Computed values

Li₂BeSiSe₄ [No. 82], Zn_Li (site 1 of 2), with 10% zinc by r2SCAN => a-axis lattice constant 5.742 Å, lattice parameter c 10.22 Å, average distance from the dopant site to its 4 nearest neighbors 2.488 Å, ΔV_atom/V_atom 0.077 %
Ta4Nb4Cr12CoNi3 [C2/m] by HSE06 => mean density of states in a window of roughly ±0.4 eV centred on EF 0.884 states/eV per atom
ScSeS [No. 2], (100) slab, film thickness 11.2 Å by PBEsol => electron affinity (EA) 4.15 eV
Sc₃BiTe₂ [No. 139], (110) slab, film thickness 11.7 Å by r2SCAN => work function φ 3.54 eV
PdNb₂S₄Se₂ [No. 12], Al_Pd, 1 in every 5 substituted by rev-vdW-DF2 (remark: doubtful: it includes the strain energy of another functional's geometry) => energy of substitution -0.76 eV
Cd2Ge2PBi3 [C2] by PET-OMat-S (machine-learned potential) => modulus of rigidity (Hill average) 12.63 GPa, VRH Young's modulus 34.09 GPa, highest zone-center phonon frequency of the computed cell 304.1 cm⁻¹, Poisson's ratio (Hill) 0.349, longitudinal acoustic velocity (polycrystalline average) 2.883 km/s, transverse elastic wave velocity in the polycrystal 1.387 km/s
LaZn₃Si [No. 107], (100) slab, film thickness 6.2 Å by vdW-DF2 => work function φ 3.28 eV
Ba₂Cu₃BiO₆ [No. 123], (101) slab, film thickness 11.0 Å by r2SCAN+rVV10 => calculated bandgap 0.00 eV
ordered PtSe₁.₈Te₀.₂ [No. 8], 2D sheet, 1 monolayer by rVV10 (remark: doubtful) => VBM depth below vacuum 5.59 eV
CaZn₂P₂ [No. 164], (101̄1) slab, film thickness 12.3 Å by PET-OMAD-S (machine-learned potential) => surface formation energy 1.06 J/m^2
Ge₂Si₃C₃ [No. 6], V_Ge× (site 1 of 2), 32-atom simulation cell by r2SCAN => mean density of states in a window of roughly ±0.4 eV centred on EF 0.133 states/eV per atom
Sc₄AsTe₄ [No. 12] by PET-OMat-S (machine-learned potential) => modulus of rigidity (Hill average) 33.71 GPa, VRH Young's modulus 81.95 GPa, Poisson's ratio (Hill) 0.216, longitudinal acoustic velocity (polycrystalline average) 4.187 km/s, transverse elastic wave velocity in the polycrystal 2.521 km/s, Debye temperature from elastic constants 278.0 K
Ti₆NbMoCo₄ [No. 139] by AM05 => atomic volume 13.8 Å³/atom
Al₄N₃P [No. 156], (112̄0) slab, film thickness 4.9 Å by r2SCAN => VBM depth below vacuum 5.25 eV
In2GaAl3As6 [P3m1], Sn substituting for In (site 2 of 2), 1 in 8 by PET-OMat-S+D3(BJ) (machine-learned potential) => energy of substitution 0.41 eV
CdAlCl₄ [No. 2], 2D sheet, 2 layers thick by rev-vdW-DF2 => calculated bandgap 2.87 eV
Sr5Ga2Al3Sn [P-6m2], Pb substituting for Ga, 1 in 6 by TASK => mean density of states in a window of roughly ±0.4 eV centred on EF 0.253 states/eV per atom
MoSi2-type Ti₂Pd [No. 139], Y_Ti, 1 in every 18 substituted by PBEsol => mean density of states in a window of roughly ±0.4 eV centred on EF 0.804 states/eV per atom
ordered Hf₁.₅Zr₀.₅Pd [No. 99] by HSE06 (remark: doubtful: it includes the strain energy of another functional's geometry) => formation energy -0.58 eV atom⁻¹
Pt₃NiO₈, V_Pt× in a sheet, 36-atom simulation cell by AM05 => max. atomic spin moment ms 0.216 μB
NiAl [No. 156], (112̄0) slab, film thickness 5.4 Å by LDA => mean density of states in a window of roughly ±0.2 eV centred on EF 0.841 states/eV per atom
Mg3La4Y [P4/mmm], (110) surface, 10.9 Å film by HSEsol => work function φ 2.96 eV
Mg3ScPt12 [P4/mmm], neutral Sc-on-Mg antisite (site 1 of 2), 32-atom cell, from the pure elements by r2SCAN+SOC (remark: doubtful: it includes the strain energy of another functional's geometry) => defect formation enthalpy ΔHf -2.10 eV
NaGdSe₂ [No. 166], (112̄0) slab, film thickness 8.3 Å by HSEsol => calculated bandgap 2.61 eV